H interstitial (H_i) near the interface, m-ZrO2(001) on a-SiO2, depth of 0.9 Å in amorphous SiO2 from interface 1, 1 O neighbor(s) in charge state +1, 1 Si neighbor(s) in charge state -1 | TASK (remark: one site in one model; a metastable level in HSE06; the H stays a proton, with its electrons on the stack's own atoms; its depth differs with its charge; the same calculation in HSE06 missed its lab check) | (+1/0) charge transition level above the VBM of monoclinic ZrO2: 4.77 eV